rev-vdW-DF2 run on α-cristobalite SiO2(101) with 4.9 single silanols per nm², band of the antisymmetric N-C stretch of CH3 bonded to N (the higher in wavenumber of 2 such; one mode per cell) at the reacting site after the step O-H* + SiMe2(NMe2)2 → O-SiMe(NMe2)2* + CH4, 1.6 nm² cell (remark: not checked against measurements; the product may have lower forms) finished: infrared intensity (per cell, field normal to the surface) = 15 km/mol